Calculated properties

When Rb2CoCrO4 [I-4] is calculated with DFT-PBE, the total magnetic moment per atom is 0.12 μB/atom.
When Th3Ni3Bi4 [I-43d] is calculated with r2SCAN+rVV10, the theoretical energy gap is 0.87 eV.
When Ba3Lu4O9 [R32] is calculated with DFT-r2SCAN, the bulk modulus K is 118 GPa.
When CsVCl3 [P63/mmc] (element: V) is calculated with r2SCAN+U+V, the average U value from linear response theory with r²SCAN is 4.68 eV and the mean linear-response V (metal–ligand, r2SCAN) is 0.14 eV.
We ran HSEsol on Li2BaAs2 [Immm] and found that its theoretical density is 4.59 g cm⁻³ and its signed distance to the hull of all other phases (positive above) is 273 meV/atom.
We ran DFT-PBE on H3B7O9 [C2] and found that its atomic volume is 27.3 Å³ per atom.
When Li2MgPd2Ge [P3m1] is calculated with DFT-r2SCAN, the total magnetic moment per atom is 0.00 μB/atom.
When Rb2Pt [Fm-3m] is calculated with r2SCAN+rVV10, the total magnetic moment per atom is 0.00 μB/atom.
When Ca2CrO3 [Immm] is calculated with DFT-HSE06, the total magnetic moment per atom is 0.00 μB/atom.
We ran DFT-r2SCAN on ZrIn [P4/mmm] and found that its theoretical density is 7.80 g cm⁻³, its signed distance to the hull of all other phases (positive above) is -52 meV/atom, its cohesion energy is 4.48 eV per atom and its DOS(EF) is 0.58 per eV per atom.
We ran r2SCAN+rVV10 on Ba2ScHO3 [I4mm] and found that its total magnetic moment per atom is 0.00 μB/atom.
When BaSiB2O6 [Cc] is calculated with DFT-r2SCAN, the theoretical density is 4.46 g cm⁻³ and the cohesion energy is 6.48 eV per atom.
When beta-FeMoO4 is calculated with r2SCAN+U, the atomic volume is 13.8 Å³ per atom.
When SmOsSi3 [I4mm] is calculated with DFT-PBE, the modulus of elasticity in shear is 62 GPa and the Young's modulus (Y) is 159 GPa.
When Ac3HfAs5 [P-62m] is calculated with DFT-r2SCAN, the atomic volume is 26.6 Å³ per atom.
Experiment gives AgI (phase not stated) a band gap of 2.8 eV (direct). When AgI [P3m1] is calculated with DFT-HSE06, the theoretical energy gap is 2.25 eV.